Ca4Hf3O10 member of the Ruddlesden-Popper homologous series, (001)-oriented single-domain P21/c film, misfit strain um = 0%, parent RP axes ordered a ≤ b, 0 K, fixed-strain boundary conditions by GGA-PBEsol (remark: not checked against measurements; the Ruddlesden-Popper cell can't hold tilts that may lower it) → average static dielectric constant 24.6, out-of-plane static κ 23.9, static k-value in the a direction 24.9, b-axis static dielectric constant 24.9, static dielectric constant along c 23.9
8-formula-unit perovskite BaTiO3 cell containing 1 Mg in place of Ti and 1 vacant O site, Cm symmetry, lowest in energy of the configurations tested, zero-stress cell, axes apc ≤ bpc ≤ cpc, single domain at constant strain and 0 K by GGA-PBEsol (remark: the same calculation in r2SCAN+rVV10 missed its lab check; the cell is polar, so this may be a frozen ferroelectric's response) → average static dielectric constant 77.8, static k-value in the a direction 98.2, b-axis static dielectric constant 98.2, static dielectric constant along c 37.0
rutile-phase TiO2 containing 1 B and 1 Ta in place of Ti atoms per 16 formula units, lowest-energy configuration found, relaxed to zero stress, space group P1, ideal rutile axes with a ≤ b, single domain at 0 K and constant strain by GGA-PBEsol (remark: the same calculation in r2SCAN+rVV10 missed its lab check; the rutile cell can't hold a distortion that may lower it; the cell is polar, so this may be a frozen ferroelectric's response; undoped rutile TiO2 comes out much too soft) → average static dielectric constant 190, static k-value in the a direction 150, b-axis static dielectric constant 162, static dielectric constant along c 258
tetragonal ZrO2:Sr,Ta (P42/nmc, 6.25% Sr and 12.5% Ta relative to all cations), no applied stress, one SQS realization with cell contents Zr26Ta4Sr2O64 by GGA-PBEsol (remark: the same calculation in r2SCAN+rVV10 missed its lab check; the tetragonal cell is distorted, and is tetragonal only on average; the atoms moved further after the cell was relaxed, which leaves some stress) → tr(ε^S)/3 (static, relative) 35.0, minimum principal static dielectric constant (clamped, constant strain) 20.5, ε2^S (static, ε1^S ≤ ε2^S ≤ ε3^S, principal values) 38.4, largest principal static relative permittivity ε^S 46.0
tetragonal (P42/nmc) ZrO2 with Ce on 12.5% of the cation sites, with the dopants filling adjacent cation planes in turn, normal to the polar phase's a axis, stress-free, Zr28Ce4O64 cell by HSE (remark: the same calculation in r2SCAN+rVV10 missed its lab check) → tr(ε^S)/3 (static, relative) 56.3, minimum principal static dielectric constant (clamped, constant strain) 19.9, ε2^S (static, ε1^S ≤ ε2^S ≤ ε3^S, principal values) 74.2, largest principal static relative permittivity ε^S 74.7
monoclinic P21/c HfO2 co-doped with Ba (6.25%) and Nb (12.5%) on the cation sublattice, no applied stress, one SQS realization with cell contents Hf26Nb4Ba2O64 by r2SCAN+rVV10 → tr(ε^S)/3 (static, relative) 20.4, minimum principal static dielectric constant (clamped, constant strain) 16.2, ε2^S (static, ε1^S ≤ ε2^S ≤ ε3^S, principal values) 21.9, largest principal static relative permittivity ε^S 23.2
tetragonal (P42/nmc) HfO2 with La on 6.25% of the cation sites and H on 3.12% of the anion sites, stress-free, one quasi-random Hf30La2O62H2 cell by HSE (remark: the same calculation in r2SCAN+rVV10 missed its lab check; the tetragonal cell is distorted, and is tetragonal only on average) → tr(ε^S)/3 (static, relative) 34.4, minimum principal static dielectric constant (clamped, constant strain) 28.0, ε2^S (static, ε1^S ≤ ε2^S ≤ ε3^S, principal values) 36.1, largest principal static relative permittivity ε^S 39.1
monoclinic P21/c Hf0.5Zr0.5O2 co-doped with Sr (6.25%) and Ta (12.5%) on the cation sublattice, no applied stress, one SQS realization with cell contents Hf13Zr13Ta4Sr2O64 by HSE → tr(ε^S)/3 (static, relative) 20.0, minimum principal static dielectric constant (clamped, constant strain) 16.0, ε2^S (static, ε1^S ≤ ε2^S ≤ ε3^S, principal values) 21.3, largest principal static relative permittivity ε^S 22.5